{"formula": "DMAS on bare Au(111)", "case": "coverage 0.86 per nm², intact", "xc": "r2SCAN+rVV10", "remark": "this method missed its lab check; the real surface's reconstruction is left out", "E_slab+ads − E_slab − E_ads,free [eV]": -0.94}
{"formula": "NH2 adsorbed on Ge(111), with one Cl on each top Ge atom", "case": "coverage 0.80 per nm², intact", "xc": "HSE06-D3//r2SCAN+rVV10", "remark": "not checked against measurements; distant slab atoms move, so it may depend on the cell's size", "E_slab+ads − E_slab − E_ads,free [eV]": -0.91}
{"formula": "SiH2Cl2/F-covered AlN(0001), 3 F per 4 top Al", "case": "coverage 1.00 per nm², intact", "xc": "r2SCAN+rVV10", "remark": "not checked against measurements; the slab has an unscreened polarization field; at best metastable, as a reacted form is lower in r2SCAN+rVV10; a bond of the surface opens", "E_slab+ads − E_slab − E_ads,free [eV]": -1.59}
{"formula": "HBr on clean α-Al2O3(1-102)", "case": "coverage 0.82 per nm², intact", "xc": "r2SCAN+rVV10", "remark": "not checked against measurements; at best metastable, as a reacted form is lower in r2SCAN+rVV10", "E_slab+ads − E_slab − E_ads,free [eV]": -0.59}